DFT results

## a-Al2O3/a-In3GaZn2O8 stack, Al atom (bonded to 4 O at 1.73 to 1.85 Å; 2.1 Å from the defect's centre; 5.1 Å into the amorphous Al2O3 from the interface) at an O vacancy (charge +2; 5.2 Å into the amorphous Al2O3 from the interface) in a stack
HSE06 ΔSCF results
remark: atoms' shifts narrowly missed their lab check; one small model of the interface; includes a wider rearrangement of the stack; the frozen core made Al's shifts 12% off in test molecules; not converged with the cell's size
ΔBE(Al 2p) vs. the interior mean of defect-free amorphous Al2O3: 0.64 eV

## Pd2Si (P-62m), Re at an interstitial site (Re_i)
RPBE on r2SCAN geometries results
remark: not checked against measurements; it pushes an atom of Pd off its site
heat of solution of Re from bulk rhenium: 2.26 eV

## 1 ML H(fcc)/Ru(0001), C atom (bonded to 3 H and Al; one of 2 alike) of intact adsorbed AlHMe2, areal coverage of 0.99 per square nanometer
r2SCAN on r2SCAN+rVV10 geometries results
remark: a bond of the surface opens
ground-state Bader charge of C: -0.71 e
C Bader charge (core-hole state, incl. hole charge): -1.35 e
number of electrons gained by the adsorbate on core-hole formation from Bader analysis, which overestimates the charge transfer: 0.37

## W (Pm-3n), Si impurity
RPBE on r2SCAN geometries results
remark: the same calculation in r2SCAN missed its lab check
activation energy for interstitial diffusion at equilibrium, referenced to the most stable site: 4.99 eV